DFT results

When the gas-phase ligand exchange Ir(acac)(cod) + Al(CH3)2Cl → Ir(cod)Cl + Al(acac)(CH3)2 (acac: acetylacetonate, cod: 1,5-cyclooctadiene) is calculated with ωB97X-D3(BJ), the reacting Ir-O bond length in reactant 1 is 2.06 angstrom, the Ir–O Mayer bond order in the first reactant (reacting bond) is 0.87, the Hirshfeld charge q_Ir in reactant 1 is 0.20 e, the d(Al–Cl) of the reacting bond in the second reactant is 2.11 angstrom, the Mayer bond order in reactant 2 of the Al–Cl bond involved in the reaction is 1.14 and the Hirshfeld charge of the aluminum atom in the second reactant is 0.58 e.